DFT results

V2FePd (space group No. 123), neutral antisite vanadium on the Fe sublattice, 32-atom cell, from the pure elements / PW91 (remark: doubtful: it includes the strain energy of another functional's geometry) / energy of formation: 0.60 eV
Si2GeSn (space group Pmm2), neutral Sn vacancy, under +2% of biaxial strain in the (001) plane ({001} on the underlying tetragonal axes), 32-atom cell, from the pure elements / LDA / energy of formation: 2.86 eV